RhZr₆Sb₂ (space group P6̄2m) by r2SCAN -> N(EF) 0.63 per eV per atom
Pa₂ThO₆ (space group P3̄m1) by r2SCAN -> N(EF) 0.26 per eV per atom
Ga₃RhMg₂ (space group P6₃/mmc) by r2SCAN -> N(EF) 0.35 per eV per atom
RhLa₆Se₃S₂ (space group C2/m) by r2SCAN+rVV10 -> N(EF) 0.55 per eV per atom
YMn6GaGe5 (space group P-6m2) by r2SCAN -> N(EF) 0.55 per eV per atom
Ga₂La (space group P6/mmm) by r2SCAN -> N(EF) 0.45 per eV per atom
Ru₅V₄Zr (space group P4/mmm) by r2SCAN -> N(EF) 0.87 per eV per atom
Au₃Pd₃Y₂ (space group R32) by r2SCAN -> N(EF) 0.50 per eV per atom
Rh₁₂Ca₂Si₇ (space group P3̄) by r2SCAN -> N(EF) 0.42 per eV per atom
ZnRh₅Ca₂P₂ (space group P4/mbm) by r2SCAN -> N(EF) 0.26 per eV per atom
Bi₂Pd₇Te₂ (space group C2/m) by r2SCAN -> N(EF) 0.27 per eV per atom
UPuN2 (space group R-3m) by r2SCAN -> N(EF) 1.09 per eV per atom